DFT results

When Ti on Si's site next to interstitial C in 4H-SiC (space group P63mc) (4H polytype, charge 0, Cs symmetry, local vibrational mode: the highest of 3, mainly a stretch of C-C) is calculated with HSE06 at r2SCAN's lattice, the harmonic wavenumber is 1584 cm-1.
When the band of the bend of OH bonded to Hf (one mode per cell) at the reacting site before the step O-H* + SiMe3Cl → O-SiMe3* + HCl on hydroxylated m-HfO₂(1̄11) with 2.3 terminal and 2.3 bridging OH groups per nm² (A_cell = 1.3 nm²) is calculated with r2SCAN+rVV10 (remark: such values missed their lab check in r2SCAN+rVV10), the harmonic wavenumber is 689 cm-1.
We ran r2SCAN+rVV10 on the band of the bend of OH bonded to Mo (mixed with the bend of OH bonded to Si; one mode per cell) at the reacting site after the step O-MoCl4* + H2O → O-MoCl3(OH)* + HCl (earlier: MoCl5 binds at O-H and loses Cl as HCl) on α-cristobalite SiO₂(101) surface with 4.9 single silanol groups per nm² (A_cell = 1.6 nm²) (remark: such values missed their lab check in r2SCAN+rVV10; the product may have lower forms) and found that its harmonic wavenumber is 1178 cm-1 and its harmonic wavenumber with D in place of H is 848 cm-1.
When the Zr_{Al}-Hᵢ complex in corundum (aluminum oxide) (charge -1, C3 symmetry, local vibrational mode: the highest of 2, mainly a stretch of Zr-H) is calculated with PBEsol at r2SCAN's lattice, the harmonic wavenumber is 2280 cm-1.
When gaseous YO(OH) (name: hydroxooxoyttrium) is calculated with ωB97X-D3(BJ), the harmonic wavenumber (mode 1 of 6 in ascending order) is 148 cm-1, the harmonic wavenumber (mode 2 of 6 in ascending order) is 421 cm-1, the harmonic wavenumber (mode 3 of 6 in ascending order) is 478 cm-1, the harmonic wavenumber (mode 4 of 6 in ascending order) is 589 cm-1, the harmonic wavenumber (mode 5 of 6 in ascending order) is 855 cm-1 and the harmonic wavenumber (mode 6 of 6 in ascending order) is 3973 cm-1.
When the Si_{In}-Va_{In} complex in indium phosphide (InP) (charge -2, Cs symmetry, local vibrational mode: the 2nd highest of 6 found about its light atoms) is calculated with PBEsol at r2SCAN's lattice (remark: further local modes may be missing), the harmonic wavenumber (64-site cell, one k-point) is 386 cm-1.
When the band of the rock of CH3 bonded to C (mixed with the C-C stretch of CH3 bonded to C; the 3rd highest in wavenumber of 4 such; 5 modes per cell) at the reacting site after the step Hf(NEtMe)4 → Hf(NEtMe)3* + NEtMe* on clean (0001) surface of the β polymorph of Si₃N₄ (A_cell = 1.5 nm²) is calculated with DFT (PBEsol) (remark: such values missed their lab check in r2SCAN+rVV10; the product may have lower forms), the harmonic wavenumber (intensity-weighted mean) is 1019 cm-1.
When the band of the Ge-H stretch of GeH bonded to three Si (one mode per cell) at the reacting site after the step AsH3(g) → AsH2* + H* (at neighbouring atoms of two dimers in one row (bare Si and bare Ge)) on clean (2 × 1) Si(001) surface (A_cell = 2.4 nm²) is calculated with r2SCAN+rVV10 (remark: the product may have lower forms), the harmonic wavenumber is 2094 cm-1, the anharmonic wavenumber (Morse estimate) is 2014 cm-1 and the harmonic wavenumber with D in place of H is 1491 cm-1.
We ran r2SCAN meta-GGA on the Sn_{Ga}-Hᵢ complex in gallium arsenide (GaAs) (charge 0, C3v symmetry, local vibrational mode: the highest of 2, mainly a stretch of Sn-H) and found that its harmonic wavenumber is 1452 cm-1, its harmonic wavenumber (64-site cell, one k-point) is 1470 cm-1 and its harmonic wavenumber (D in place of the defect's H) is 1030 cm-1.
When the B_{Mg}-Va_{O} complex in magnesium oxide (MgO) (charge +3, Cs symmetry, local vibrational mode: the 3rd highest of 4, mostly of atoms other than the defect's B) is calculated with RPBE at r2SCAN's lattice (remark: its lab check passed, but had no case like this), the harmonic wavenumber is 847 cm-1.
When a gain peak (mostly the umbrella of CH3 bonded to Si) in the infrared difference spectrum (after less before, reacting groups only, field normal to the surface, 20 cm-1 line width) of the step SiH3CH3(g) → SiH2CH3* + H* (at two bonded surface atoms (bare Ge and bare Ge)) on otherwise H-passivated (110) surface of Ge (A_cell = 1.4 nm²) is calculated with r2SCAN+rVV10 (remark: the product may have lower forms), the harmonic wavenumber is 1263 cm-1.
We ran r2SCAN meta-GGA on the P_{Se}-Hᵢ complex in 2H-tungsten diselenide (space group P6₃/mmc) (2H polytype, at the measured lattice, charge 0, C3v symmetry, local vibrational mode: the highest of 4, mainly a stretch of P-H) and found that its harmonic wavenumber is 2444 cm-1 and its harmonic wavenumber (D in place of the defect's H) is 1756 cm-1.
We ran HSE06 at r2SCAN's lattice on the Be_{Ga}-Cl_{O} complex in monoclinic gallium(III) oxide (charge 0, at a 4-fold site of Ga and a 3-fold site of O, Cs symmetry, local vibrational mode: the highest of 2) (remark: its lab check passed, but had no case like this) and found that its harmonic wavenumber is 872 cm-1.
We ran HSE06 at r2SCAN's lattice on the S_{N}-Hᵢ complex in gallium nitride (GaN) (charge 0, Cs symmetry, local vibrational mode: the 3rd highest of 3) and found that its harmonic wavenumber is 1217 cm-1.
We ran ωB97X-D3(BJ) on gaseous SbOF2 (name: difluorooxoantimony) and found that its harmonic wavenumber (mode 1 of 6 in ascending order) is 179 cm-1, its harmonic wavenumber (mode 2 of 6 in ascending order) is 198 cm-1, its harmonic wavenumber (mode 3 of 6 in ascending order) is 233 cm-1, its harmonic wavenumber (mode 4 of 6 in ascending order) is 611 cm-1, its harmonic wavenumber (mode 5 of 6 in ascending order) is 641 cm-1 and its harmonic wavenumber (mode 6 of 6 in ascending order) is 661 cm-1.
When gaseous ReO3⁻ (singlet, anion of: rhenium trioxide) is calculated with ωB97X-D3(BJ), the harmonic wavenumber (mode 1 of 6 in ascending order) is 143 cm-1, the harmonic wavenumber (mode 2 of 6 in ascending order) is 309 cm-1, the harmonic wavenumber (mode 3 of 6 in ascending order) is 309 cm-1, the harmonic wavenumber (mode 4 of 6 in ascending order) is 971 cm-1, the harmonic wavenumber (mode 5 of 6 in ascending order) is 972 cm-1 and the harmonic wavenumber (mode 6 of 6 in ascending order) is 1031 cm-1.
When a Mg_{Zn} center in zinc oxide (ZnO) (charge 0, C3v symmetry, local vibrational mode: the highest of 2, 2-fold degenerate, in a phonon gap) is calculated with r2SCAN meta-GGA (remark: its lab check passed, but had no case like this), the harmonic wavenumber is 313 cm-1 and the harmonic wavenumber (²⁶Mg in place of ²⁴Mg at the defect's Mg) is 308 cm-1.
When gaseous MnF3⁺ (quartet, cation of: manganese trifluoride) is calculated with ωB97X-D3(BJ), the harmonic wavenumber (mode 1 of 6 in ascending order) is 88 cm-1, the harmonic wavenumber (mode 2 of 6 in ascending order) is 200 cm-1, the harmonic wavenumber (mode 3 of 6 in ascending order) is 201 cm-1, the harmonic wavenumber (mode 4 of 6 in ascending order) is 792 cm-1, the harmonic wavenumber (mode 5 of 6 in ascending order) is 913 cm-1 and the harmonic wavenumber (mode 6 of 6 in ascending order) is 915 cm-1.
We ran PBEsol at r2SCAN's lattice on a P_{Ga} center in gallium phosphide (GaP) (charge +2, Td symmetry, local vibrational mode: the only one found about its light atoms, 3-fold degenerate) (remark: further local modes may be missing; may lie within the host's longitudinal optical band) and found that its harmonic wavenumber (64-site cell, one k-point) is 405 cm-1.
We ran HSE06-D3(BJ) on the band of the Al-N stretch of NH2 bonded to Al (mixed with the motion of the slab's own bonds; 2 modes per cell) at the reacting site before the step N-H* + HfCl4 → N-HfCl3* + HCl on AlN(101̄0) surface with each top-layer Al capped by one NH₂ and each top-layer N by one H (A_cell = 0.9 nm²) and found that its harmonic wavenumber (intensity-weighted mean) is 720 cm-1.
When gaseous [(LiBr)2]⁺ (doublet, cation of: lithium bromide dimer) is calculated with ωB97X-D3(BJ), the harmonic wavenumber (mode 1 of 6 in ascending order) is 69 cm-1, the harmonic wavenumber (mode 2 of 6 in ascending order) is 169 cm-1, the harmonic wavenumber (mode 3 of 6 in ascending order) is 252 cm-1, the harmonic wavenumber (mode 4 of 6 in ascending order) is 268 cm-1, the harmonic wavenumber (mode 5 of 6 in ascending order) is 379 cm-1 and the harmonic wavenumber (mode 6 of 6 in ascending order) is 395 cm-1.
When gaseous LuI2⁺ (singlet, cation of: lutetium diiodide) is calculated with ωB97X-D3(BJ), the harmonic wavenumber (mode 1 of 3 in ascending order) is 42 cm-1, the harmonic wavenumber (mode 2 of 3 in ascending order) is 217 cm-1 and the harmonic wavenumber (mode 3 of 3 in ascending order) is 248 cm-1.
When N on O's site next to a vacancy of La in rhombohedral LaAlO3 (space group R-3c) (charge +2, C1 symmetry, local vibrational mode: the 2nd highest of 3 found about its light atoms, an asymmetric O-N-O stretch) is calculated with PBEsol at r2SCAN's lattice (remark: its lab check passed, but had no case like this; the structure may be metastable in r2SCAN; further local modes may be missing), the harmonic wavenumber is 1082 cm-1.
We ran RPBE at r2SCAN's lattice on the C_{O}-Hᵢ complex in monoclinic zirconium dioxide (charge +1, at a 3-fold site of O, C1 symmetry, local vibrational mode: the highest of 3, mainly a stretch of C-H) and found that its harmonic wavenumber is 3059 cm-1.
We ran rev-vdW-DF2 on the band of the Ru-N stretch of NH bonded to C and Ru (one mode per cell) at the reacting site after the step aniline → NHPh* + H* (aniline dissociates at a bond to H) on clean (0001) surface of ruthenium (A_cell = 1.0 nm²) (remark: such values missed their lab check in r2SCAN+rVV10; the product may have lower forms) and found that its harmonic wavenumber is 345 cm-1.
We ran ωB97X-D3(BJ) on gaseous PO2Cl⁺ (doublet, cation of: chlorodioxophosphorus) and found that its harmonic wavenumber (mode 1 of 6 in ascending order) is 212 cm-1, its harmonic wavenumber (mode 2 of 6 in ascending order) is 315 cm-1, its harmonic wavenumber (mode 3 of 6 in ascending order) is 346 cm-1, its harmonic wavenumber (mode 4 of 6 in ascending order) is 650 cm-1, its harmonic wavenumber (mode 5 of 6 in ascending order) is 956 cm-1 and its harmonic wavenumber (mode 6 of 6 in ascending order) is 1421 cm-1.